Simulation summary

With ωB97X-D3(BJ), we obtain for the transition state of the gas-phase abstraction Ir(Me-amd)(CO)2 + Cl → Ir(CH3NC(CH2)NCH3)(CO)2 + HCl (doublet path; Me-amd: N,N'-dimethylacetamidinate) a breaking carbon–hydrogen bond distance of 1.39 Å, a Mayer bond index of the breaking C···H bond of 0.45, a Cl-H distance (forming bond) of 1.57 Å and a Mayer bond order of the developing chlorine–hydrogen bond of 0.53.

With ωB97X-D3(BJ), we obtain for the transition state of the gas-phase abstraction Cu(Me-amd) + Cl → Cu(CH3NC(CH3)NCH2) + HCl (doublet path; Me-amd: N,N'-dimethylacetamidinate) a breaking carbon–hydrogen bond distance of 2.39 Å, a Mayer bond index of the breaking C···H bond of 0.09, a Cl-H distance (forming bond) of 1.32 Å and a Mayer bond order of the developing chlorine–hydrogen bond of 0.84.